When C₂₀H₂₆MnN₄O₁₂S₂ (P1̄) is calculated with r2SCAN+rVV10, the shear modulus of elasticity is 10.7 GPa, the tensile modulus is 28.4 GPa, the Poisson's ratio (μ) is 0.32, the ρ_calc is 1.80 g/cm^3, the modulus of hydrostatic compression is 24.1 GPa and the universal anisotropy is 2.9.